the aqueous conversion of [Zr(C3H6NO3)(OH)3(H2O)] (distorted octahedral, singlet, ligand bound by 1 amine N and 1 carboxyl O, protonated at alcohol O) to [Zr(C3H6NO3)(OH)3(H2O)2] (octahedral, singlet, ligand bound by 1 carboxyl O, protonated at alcohol O) (balanced by liquid water; ligand, in any protonation state: L-serinate) was studied in ωB97M-V/SMD//B3LYP-D4 with no outer waters (remark: not checked against measurements), where its ΔG° at 25 °C equals 18.6 kJ/mol.
the aqueous conversion of [Ru(HO2)3(H2O)3]⁺ (distorted octahedral, singlet, ligand bound by 3 O, protonated at O ×3) to [Ru(HO2)3(H2O)3]⁺ (octahedral, triplet, ligand bound by 3 O, protonated at O ×3) (ligand, in any protonation state: peroxide) was studied in LC-ωPBE-D3(BJ)/SMD//B3LYP-D4 with no outer waters (remark: not checked against measurements; a structure keeps a stray imaginary mode), where its ΔG° at 25 °C equals 6.1 kJ/mol.